Q: What does rVV10 give for Ge2SbScTe5 [P3m1] (biaxially strained by +1.2% in the (0001) plane)?
A: The lattice constant a is 4.318 Å, the lattice constant c is 17.03 Å, the density is 5.737 g/cm³, the mean distance to the nearest neighbour is 2.964 Å, the shortest distance from Te to its first shell of neighbours is 2.927 Å and the longest distance from Te to its first shell of neighbours is 3.180 Å.